| Crystal | Symmetry | Theory | Remark | Highest optical phonon frequency at Γ [cm-1] |
|---|---|---|---|---|
| Hf₃Si₃N₈ | #146 | PET-MAD-S 1.6+D3(BJ) (machine-learned potential) | without LO-TO splitting | 916 |